First-principles data

SrNi3 intermetallic [R-3m, no. 166] / r²SCAN / average surface energy γ_avg of the Wulff particle 0.99 J/m² / surface area fraction of the dominant form on the equilibrium crystal shape 41 % / equilibrium crystal shape (ECS) flatness 1.31 / elongation of the crystal's equilibrium form 1 / sphericity of the Wulff shape 0.90 / nanoparticle formation energy (size 5 nm) 0.173 eV/atom
TiMoAl6 intermetallic [P4/mmm, no. 123] / PBEsol / average surface energy γ_avg of the Wulff particle 1.721 J/m² / equilibrium crystal shape (ECS) flatness 1 / elongation of the crystal's equilibrium form 1.09 / sphericity of the Wulff shape 0.93 / nanoparticle formation energy (size 5 nm) -0.144 eV/atom
thallium tantalum sulfide (TlTa2S4) [P-6m2, no. 187] / r²SCAN+rVV10 (remark: with most of the surface rearranged) / average surface energy γ_avg of the Wulff particle 0.52 J/m² / surface area fraction of the dominant form on the equilibrium crystal shape 56 % / equilibrium crystal shape (ECS) flatness 3.86 / elongation of the crystal's equilibrium form 1 / sphericity of the Wulff shape 0.71 / nanoparticle formation energy (size 5 nm) -1.030 eV/atom
layered perovskite Sr2RuO4 [I4/mmm], face: (0 0 1) / PBEsol / average surface energy γ_avg of the Wulff particle 0.98 J/m² / surface area fraction of the dominant form on the equilibrium crystal shape 53 % / equilibrium crystal shape (ECS) flatness 1.32 / elongation of the crystal's equilibrium form 1 / sphericity of the Wulff shape 0.88 / nanoparticle formation energy (size 5 nm) -2.083 eV/atom
strontium erbium fluoride (SrErF5) [P2_1/c, no. 14] / r²SCAN+rVV10 (remark: with most of the surface rearranged) / average surface energy γ_avg of the Wulff particle 0.72 J/m² / equilibrium crystal shape (ECS) flatness 1.09 / elongation of the crystal's equilibrium form 1.13 / nanoparticle formation energy (size 5 nm) -4.352 eV/atom
TaNb2W2 intermetallic [I4/mmm, no. 139] / r²SCAN / average surface energy γ_avg of the Wulff particle 2.863 J/m² / equilibrium crystal shape (ECS) flatness 1.12 / elongation of the crystal's equilibrium form 1 / sphericity of the Wulff shape 0.95 / nanoparticle formation energy (size 5 nm) 0.325 eV/atom
CuIn3As2Se2 [P-4m2, no. 115] / r²SCAN / average surface energy γ_avg of the Wulff particle 0.40 J/m² / surface area fraction of the dominant form on the equilibrium crystal shape 50 % / equilibrium crystal shape (ECS) flatness 2.222 / elongation of the crystal's equilibrium form 1 / sphericity of the Wulff shape 0.81 / nanoparticle formation energy (size 5 nm) -0.367 eV/atom
WC-type ZrTe / PBEsol (remark: with most of the surface rearranged) / average surface energy γ_avg of the Wulff particle 1.197 J/m² / surface area fraction of the dominant form on the equilibrium crystal shape 60 % / equilibrium crystal shape (ECS) flatness 1 / elongation of the crystal's equilibrium form 1.29 / sphericity of the Wulff shape 0.96 / nanoparticle formation energy (size 5 nm) -0.778 eV/atom
sodium nickel carbide (NaNiC2) [Amm2, no. 38] / r²SCAN (remark: with most of the surface rearranged) / average surface energy γ_avg of the Wulff particle 0.82 J/m² / surface area fraction of the dominant form on the equilibrium crystal shape 39 % / equilibrium crystal shape (ECS) flatness 1.15 / elongation of the crystal's equilibrium form 1.45 / sphericity of the Wulff shape 0.93 / nanoparticle formation energy (size 5 nm) 0.397 eV/atom
mercury indium telluride (HgIn4Te3) [P-3m1, no. 164] / r²SCAN+rVV10 (remark: with most of the surface rearranged) / average surface energy γ_avg of the Wulff particle 0.264 J/m² / surface area fraction of the dominant form on the equilibrium crystal shape 29 % / equilibrium crystal shape (ECS) flatness 1.35 / elongation of the crystal's equilibrium form 1 / sphericity of the Wulff shape 0.93 / nanoparticle formation energy (size 5 nm) -0.145 eV/atom
Cd2TeSe [I-42d, no. 122], face: (1 0 2) / r²SCAN+rVV10 / average surface energy γ_avg of the Wulff particle 0.42 J/m² / surface area fraction of the dominant form on the equilibrium crystal shape 63 % / equilibrium crystal shape (ECS) flatness 1 / elongation of the crystal's equilibrium form 1 / sphericity of the Wulff shape 0.91 / nanoparticle formation energy (size 5 nm) -0.507 eV/atom
titanium manganese germanide (Ti2Mn3Ge) [R-3m, no. 166] / r²SCAN / average surface energy γ_avg of the Wulff particle 1.76 J/m² / equilibrium crystal shape (ECS) flatness 1 / elongation of the crystal's equilibrium form 1.08 / sphericity of the Wulff shape 0.96 / nanoparticle formation energy (size 5 nm) -0.076 eV/atom
MgZr3Zn4 [Im-3m] / r²SCAN / average surface energy γ_avg of the Wulff particle 1.60 J/m² / surface area fraction of the dominant form on the equilibrium crystal shape 46 % / equilibrium crystal shape (ECS) flatness 1 / elongation of the crystal's equilibrium form 1 / sphericity of the Wulff shape 0.97 / nanoparticle formation energy (size 5 nm) -0.014 eV/atom
calcium tin oxide (Ca9Sn3O2) [P4/mmm, no. 123] / r²SCAN+rVV10 / average surface energy γ_avg of the Wulff particle 0.97 J/m² / surface area fraction of the dominant form on the equilibrium crystal shape 28 % / equilibrium crystal shape (ECS) flatness 1.07 / elongation of the crystal's equilibrium form 1 / sphericity of the Wulff shape 0.96 / nanoparticle formation energy (size 5 nm) -1.282 eV/atom
gallium zirconium selenide (GaZr4Se8) [R-3m, no. 166] / r²SCAN / average surface energy γ_avg of the Wulff particle 0.16 J/m² / surface area fraction of the dominant form on the equilibrium crystal shape 75 % / equilibrium crystal shape (ECS) flatness 5.99 / elongation of the crystal's equilibrium form 1 / nanoparticle formation energy (size 5 nm) -1.361 eV/atom
zinc indium tin oxide (ZnIn2SnO6) [Ibca, no. 73] / r²SCAN / average surface energy γ_avg of the Wulff particle 1.01 J/m² / surface area fraction of the dominant form on the equilibrium crystal shape 100 % / equilibrium crystal shape (ECS) flatness 1 / elongation of the crystal's equilibrium form 1 / sphericity of the Wulff shape 0.846 / nanoparticle formation energy (size 5 nm) -1.672 eV/atom